DFT results

CuCd₂GaSe₄ [Pmn2₁, No. 31]; PET-OMat-S (machine-learned potential); average volume per atom: 26.0 A^3/atom